With DFT-PBEsol, we obtain for N diffusion along the (11-21)[1-100] symmetric tilt grain boundary in hcp Ru (remark: the same calculation in r2SCAN missed its lab check) an excess energy of N on a substitutional site over the most favorable N configuration there of 0.98 eV and an energy of N in the interstitial position above its ground-state configuration there of 0.00 eV.
With HSE06-D3(BJ)//r2SCAN+rVV10, we obtain for dimethylbis(methylcyclopentadienyl)hafnium adsorbed on Si(100)-(2×1), with one H on each dimer atom (1.18 nm² cell) (remark: not checked against measurements; crowded by its periodic images) a ΔE_ads for the molecularly adsorbed state (negative = stable) of -0.75 eV.